We ran HSE03 on orthorhombic YPdAl and found that its mean density of states in a window of roughly ±0.4 eV centred on EF is 0.428 states/eV per atom.
We ran r2SCAN meta-GGA on Re substituting for W in hexagonal WC [P-6m2] (1 in 18) and found that its mean density of states in a window of roughly ±0.4 eV centred on EF is 0.117 states/eV per atom.
We ran rev-vdW-DF2 on cubic Al1 Cu1 Pt1 Rh1 [F-43m] and found that its mean density of states in a window of roughly ±0.4 eV centred on EF is 0.417 states/eV per atom.
When neutral Fe on the Zr site in trigonal Al3 Fe1 Si2 Zr3 [P31m] (simulation box of 27 atoms) is calculated with DFT-LDA, the mean density of states in a window of roughly ±0.4 eV centred on EF is 0.623 states/eV per atom, the spin polarization ratio near the Fermi energy is -16.36 %, the net spin magnetic moment per cell is 3.031 Bohr magnetons and the largest single-site spin moment (m_max) is 2.472 Bohr magnetons.